G₀W₀@r2SCAN (with r2SCAN's spin-orbit coupling added) gives BaPb4S5 in No. 87 a calculated direct QP gap (G₀W₀+SOC) of 1.54 eV and a calculated Eg,dir − Eg (G0W0+SOC) of 0.03 eV.
G₀W₀@r2SCAN (with r2SCAN's spin-orbit coupling added) gives Cs2HgS2 in No. 139 a calculated direct QP gap (G₀W₀+SOC) of 4.13 eV and a calculated Eg,dir − Eg (G0W0+SOC) of 0.00 eV.
G₀W₀@r2SCAN (with r2SCAN's spin-orbit coupling added) gives BaPbF6 in No. 148 a calculated direct QP gap (G₀W₀+SOC) of 7.04 eV and a calculated Eg,dir − Eg (G0W0+SOC) of 0.09 eV.
G₀W₀@r2SCAN (with r2SCAN's spin-orbit coupling added) gives PbCdCl4 in No. 88 a calculated direct QP gap (G₀W₀+SOC) of 5.50 eV and a calculated Eg,dir − Eg (G0W0+SOC) of 0.02 eV.
G₀W₀@r2SCAN (with r2SCAN's spin-orbit coupling added) gives Li4LaAsI4 in No. 139 a calculated direct QP gap (G₀W₀+SOC) of 0.50 eV and a calculated Eg,dir − Eg (G0W0+SOC) of 0.00 eV.
G₀W₀@r2SCAN (with r2SCAN's spin-orbit coupling added) predicts that TlAlO2 in No. 227 has a calculated direct QP gap (G₀W₀+SOC) of 3.30 eV and a calculated Eg,dir − Eg (G0W0+SOC) of 0.00 eV.
G₀W₀@r2SCAN (with r2SCAN's spin-orbit coupling added) predicts that LiSb3O4I2 in No. 1 has a calculated direct QP gap (G₀W₀+SOC) of 3.22 eV and a calculated Eg,dir − Eg (G0W0+SOC) of 0.07 eV.
G₀W₀@r2SCAN (with r2SCAN's spin-orbit coupling added) gives LiAgO in No. 139 a calculated direct QP gap (G₀W₀+SOC) of 3.12 eV and a calculated Eg,dir − Eg (G0W0+SOC) of 0.50 eV.
G₀W₀@r2SCAN (with r2SCAN's spin-orbit coupling added) gives Na4Li2PbO5 in No. 107 a calculated direct QP gap (G₀W₀+SOC) of 3.75 eV and a calculated Eg,dir − Eg (G0W0+SOC) of 0.26 eV.
G₀W₀@r2SCAN (with r2SCAN's spin-orbit coupling added) predicts that KBaInBr4 in No. 9 has a calculated direct QP gap (G₀W₀+SOC) of 5.10 eV and a calculated Eg,dir − Eg (G0W0+SOC) of 0.09 eV.
G₀W₀@r2SCAN (with r2SCAN's spin-orbit coupling added) predicts that Ra2Ba2P2O in No. 139 has a calculated direct QP gap (G₀W₀+SOC) of 1.47 eV and a calculated Eg,dir − Eg (G0W0+SOC) of 0.00 eV.
G₀W₀@r2SCAN (with r2SCAN's spin-orbit coupling added) gives CaZn2N2 in No. 164 a calculated direct QP gap (G₀W₀+SOC) of 1.91 eV and a calculated Eg,dir − Eg (G0W0+SOC) of 0.00 eV.